* La₃Os₄Ir₂ (space group P3̄m1): the RPA on formation and cohesion (on r²SCAN's orbitals) E_f (RPA) -0.19 eV atom⁻¹
* Ti₂BN (space group P6₃/mmc): the RPA on formation and cohesion (on r²SCAN's orbitals) (remark: from hcp Ti) E_f (RPA) -1.31 eV atom⁻¹
* fluorite-type CuAl₂: the RPA on formation and cohesion (on r²SCAN's orbitals) E_f (RPA) -0.18 eV atom⁻¹, cohesive energy E_coh from ACFDT-RPA 3.41 eV atom⁻¹; vs measured: CuAl2 (θ, I4/mcm): formation enthalpy = -40.2 kJ/mol
* CuAl2-type Cr₂B: the RPA on formation and cohesion (on r²SCAN's orbitals) E_f (RPA) -0.37 eV atom⁻¹, cohesive energy E_coh from ACFDT-RPA 4.65 eV atom⁻¹
* K2Sc6S9 (space group P-31m): the RPA on formation and cohesion (on r²SCAN's orbitals) E_f (RPA) -2.06 eV atom⁻¹
* fluorite-type NiSi₂: the RPA on formation and cohesion (on r²SCAN's orbitals) E_f (RPA) -0.23 eV atom⁻¹, cohesive energy E_coh from ACFDT-RPA 4.62 eV atom⁻¹; vs measured: formation enthalpy = -20.7 kcal/mol (CaF2 type)
* Ti₃Mo₂Tc₂ (space group R3̄m): the RPA on formation and cohesion (on r²SCAN's orbitals) (remark: from hcp Ti) E_f (RPA) -0.36 eV atom⁻¹
* MgAg3 (space group I4/mmm): the RPA on formation and cohesion (on r²SCAN's orbitals) E_f (RPA) -0.14 eV atom⁻¹, cohesive energy E_coh from ACFDT-RPA 2.54 eV atom⁻¹
* Ti2TaO2N (space group Amm2): the RPA on formation and cohesion (on r²SCAN's orbitals) (remark: from hcp Ti) E_f (RPA) -2.20 eV atom⁻¹
* AlTaN₂ (space group P6₃/mmc): the RPA on formation and cohesion (on r²SCAN's orbitals) E_f (RPA) -1.34 eV atom⁻¹, cohesive energy E_coh from ACFDT-RPA 6.55 eV atom⁻¹
* Hf₆Pd₈Al₃Sn₃ (space group P4̄m2): the RPA on formation and cohesion (on r²SCAN's orbitals) (remark: from white Sn) E_f (RPA) -0.77 eV atom⁻¹
* ScTiNiSi₂ (space group Pmmn): the RPA on formation and cohesion (on r²SCAN's orbitals) (remark: from hcp Ti) E_f (RPA) -0.70 eV atom⁻¹
* MgNiCu (space group Imma): the RPA on formation and cohesion (on r²SCAN's orbitals) E_f (RPA) -0.15 eV atom⁻¹, cohesive energy E_coh from ACFDT-RPA 3.11 eV atom⁻¹